DFT results

compound, system, functional, remark, result
amorphous InGaZnO4 (cooled at 270 K/ps), "O atom (bonded to 1 In, 1 Ga and 1 Zn at 1.86 to 2.06 Å), defect-free, quenched sample 2", LAK on r2SCAN geometries, such values missed their lab check; a learned potential made the glass, C_Q(¹⁷O) 3.47 MHz
non-crystalline In–Ga–Zn oxide with [In]:[Ga]:[Zn] = 4:1:1, "O atom (bonded to 2 In and 1 Ga at 1.86 to 2.12 Å), defect-free, quenched sample 1", r2SCAN with semicore states, such values missed their lab check; a learned potential made the glass, C_Q(¹⁷O) 4.95 MHz
non-crystalline In-Zn oxide of metal composition In:Zn = 1:3, "O atom (neighbours Zn at 1.92 Å (which has 3 O), Zn at 1.98 Å (4 O), In at 2.15 Å (6 O); 2.23 Å from the defect) at an O vacancy holding one H (charge -1; as H on metal; the missing O was bonded to 1 In and 3 Zn; nearest metals Zn at 1.5 Å, Zn at 1.7 Å, Zn at 1.8 Å, Zn at 2.6 Å and Zn at 2.9 Å)", HSE06 on r2SCAN geometries, "such values missed their lab check; a learned potential made the glass; metals trap two of the electrons, and in HSE06 such forms are almost never as stable as charge +1", C_Q(¹⁷O) 4.71 MHz; EFG tensor asymmetry 0.78
non-crystalline In–Ga–Zn oxide with [In]:[Ga]:[Zn] = 4:2:3, "O atom (bonded to 3 In and 1 Zn; 3.41 Å from the defect) at an O vacancy holding two H (charge 0; as two H on metals; the missing O was bonded to 4 In; nearest metals In at 2.1 Å, In at 2.2 Å, In at 2.6 Å, In at 2.6 Å and In at 3.3 Å)", LAK on r2SCAN geometries, "such values missed their lab check; a learned potential made the glass; the sign means little, as η is near 1", C_Q(¹⁷O) 2.18 MHz
non-crystalline In–Ga–Zn oxide with [In]:[Ga]:[Zn] = 2:1:1, "O atom (bonded to 2 In, 1 Ga and 1 Zn at 1.89 to 2.35 Å), defect-free, quenched sample 6", LAK on r2SCAN geometries, such values missed their lab check; a learned potential made the glass, C_Q(¹⁷O) -2.81 MHz
non-crystalline In-Ga oxide of metal composition In:Ga = 1:1, "O atom (bonded to 1 In and 2 Ga; 3.43 Å from the defect) at an O vacancy (charge 0; the missing O was bonded to 3 In and 1 Ga; nearest metals Ga at 1.7 Å, In at 2.0 Å, In at 2.5 Å, In at 2.7 Å and In at 3.2 Å)", LAK on r2SCAN geometries, such values missed their lab check; a learned potential made the glass; it may ionize in a larger cell, C_Q(¹⁷O) 4.58 MHz
amorphous In-Zn oxide (In:Zn = 1:1), "O atom (bonded to 3 In and 1 Zn; 3.21 Å from the defect) at an O vacancy (charge +2; the missing O was bonded to 4 In; nearest metals In at 2.1 Å, In at 2.3 Å, In at 2.3 Å, In at 2.6 Å and Zn at 3.0 Å)", LAK on r2SCAN geometries, "such values missed their lab check; a learned potential made the glass; the sign means little, as η is near 1", C_Q(¹⁷O) -1.73 MHz
amorphous Ga-Zn oxide (Ga:Zn = 1:1), "O atom (bonded to 1 Ga and 3 Zn; 3.30 Å from the defect) at interstitial H (charge -1; as a hydroxyl; nearest metals Zn at 2.5 Å, Ga at 2.6 Å, Zn at 2.6 Å, Zn at 2.6 Å and Zn at 2.6 Å)", HSE06 on r2SCAN geometries, "such values missed their lab check; a learned potential made the glass; it may ionize in a larger cell; metals trap two of the electrons, and in HSE06 such forms are almost never as stable as charge +1; includes a lasting rearrangement of the glass", C_Q(¹⁷O) 3.18 MHz
amorphous In-Ga-Zn oxide (In:Ga:Zn = 3:1:2), "O atom (bonded to 1 In and 2 Zn; 3.07 Å from the defect) at an O vacancy holding two H (charge +2; as one H on metal and a hydroxyl; the missing O was bonded to 4 In; nearest metals In at 2.0 Å, In at 2.2 Å, In at 2.3 Å, In at 2.5 Å and Ga at 3.5 Å)", LAK on r2SCAN geometries, such values missed their lab check; a learned potential made the glass; includes a lasting rearrangement of the glass, C_Q(¹⁷O) 4.15 MHz
non-crystalline In–Ga–Zn oxide with [In]:[Ga]:[Zn] = 5:1:6, "O atom (bonded to 4 In; 1.71 Å from the defect) at an O vacancy holding one H (charge -1; as H on metal; the missing O was bonded to 4 In; nearest metals In at 1.7 Å, In at 2.2 Å, In at 2.3 Å, In at 2.6 Å and In at 3.7 Å)", LAK on r2SCAN geometries, "such values missed their lab check; a learned potential made the glass; it may ionize in a larger cell; metals trap two of the electrons, and in HSE06 such forms are almost never as stable as charge +1; the sign means little, as η is near 1", C_Q(¹⁷O) -1.94 MHz
non-crystalline In–Ga–Zn oxide with [In]:[Ga]:[Zn] = 1:3:6, "O atom (bonded to 2 Ga and 1 Zn; 3.56 Å from the defect) at interstitial H (charge -1; as H on metal; nearest metals Ga at 1.6 Å, Zn at 1.9 Å, Zn at 2.6 Å, Ga at 2.7 Å and Ga at 3.1 Å)", LAK on r2SCAN geometries, such values missed their lab check; a learned potential made the glass; usually not the lowest form at this charge, C_Q(¹⁷O) 5.21 MHz
amorphous In-Ga-Zn oxide (In:Ga:Zn = 1:1:2), "O atom (bonded to 1 Ga and 2 Zn; 1.91 Å from the defect) at interstitial H (charge -1; as a hydroxyl; nearest metals Zn at 2.3 Å, In at 2.5 Å, In at 2.8 Å, Zn at 2.8 Å and Ga at 3.1 Å)", r2SCAN meta-GGA, "such values missed their lab check; a learned potential made the glass; it may ionize in a larger cell; metals trap two of the electrons, and in HSE06 such forms are almost never as stable as charge +1; includes a lasting rearrangement of the glass", C_Q(¹⁷O) 3.49 MHz; EFG tensor asymmetry 0.37
non-crystalline In–Ga–Zn oxide with [In]:[Ga]:[Zn] = 3:1:1, "O atom (bonded to 2 In and 2 Zn; 3.17 Å from the defect) at an O vacancy (charge 0; the missing O was bonded to 4 In; nearest metals In at 1.9 Å, In at 2.0 Å, In at 2.6 Å, In at 2.6 Å and In at 3.6 Å)", r2SCAN meta-GGA, such values missed their lab check; a learned potential made the glass, C_Q(¹⁷O) -2.73 MHz; EFG tensor asymmetry 0.37
non-crystalline In–Ga–Zn oxide with [In]:[Ga]:[Zn] = 10:1:1, "O atom (bonded to 3 In at 2.10 to 2.13 Å), defect-free, quenched sample 1", r2SCAN meta-GGA, such values missed their lab check; a learned potential made the glass, C_Q(¹⁷O) 6.05 MHz; EFG tensor asymmetry 0.30
non-crystalline In–Ga–Zn oxide with [In]:[Ga]:[Zn] = 2:1:2, "O atom (bonded to 3 In and 1 Zn; 2.54 Å from the defect) at interstitial H (charge -1; as H on metal; nearest metals Zn at 1.8 Å, In at 1.9 Å, Zn at 2.4 Å, In at 3.3 Å and Zn at 3.4 Å)", r2SCAN meta-GGA, such values missed their lab check; a learned potential made the glass; usually not the lowest form at this charge, C_Q(¹⁷O) -3.98 MHz; EFG tensor asymmetry 0.44
non-crystalline In–Ga–Zn oxide with [In]:[Ga]:[Zn] = 5:1:3, "O atom (bonded to 2 In and 2 Zn at 1.99 to 2.29 Å), defect-free, quenched sample 3", r2SCAN with semicore states, such values missed their lab check; a learned potential made the glass, C_Q(¹⁷O) 2.28 MHz
non-crystalline In-Ga oxide of metal composition In:Ga = 1:2, "O atom (bonded to 1 In and 2 Ga; 2.54 Å from the defect) at an O vacancy holding two H (charge +2; as one H on metal and a hydroxyl; the missing O was bonded to 1 In and 2 Ga; nearest metals Ga at 1.8 Å, In at 2.1 Å, Ga at 2.2 Å, In at 3.3 Å and Ga at 3.6 Å)", r2SCAN meta-GGA, such values missed their lab check; a learned potential made the glass; the structure isn't a minimum in HSE06, C_Q(¹⁷O) 5.91 MHz; EFG tensor asymmetry 0.39